According to DFT-PBE, rutile germanium(IV) oxide (starting from orthorhombic Pnnm) (remark: doubtful: it includes the strain energy of another functional's geometry) has an energy difference ΔE vs. the rutile-type polymorph of -0.08 meV atom⁻¹.

At the DFT-r2SCAN level, PdO2 (palladium(IV) oxide) in Fm-3m (remark: doubtful: it includes the strain energy of another functional's geometry) shows an energy difference ΔE vs. the rutile-type polymorph of 327.9 meV atom⁻¹.

According to GFN1-xTB (tight binding), fluorite-type ruthenia has an energy difference ΔE vs. the rutile-type polymorph of 352.1 meV atom⁻¹.

According to SCAN, HfO2 (hafnium(IV) oxide) in P3221 (remark: doubtful: it includes the strain energy of another functional's geometry) has an energy difference ΔE vs. the rutile-type polymorph of 358.0 meV atom⁻¹.

At the DFT-PBEsol level, rutile tin(IV) oxide (starting from orthorhombic Pnnm) (remark: doubtful: it includes the strain energy of another functional's geometry) shows an energy difference ΔE vs. the rutile-type polymorph of -0.09 meV atom⁻¹.

At the PET-OMat-S (machine-learned potential) level, cotunnite-type magnesium dihydride shows an energy difference ΔE vs. the rutile-type polymorph of 92.65 meV atom⁻¹.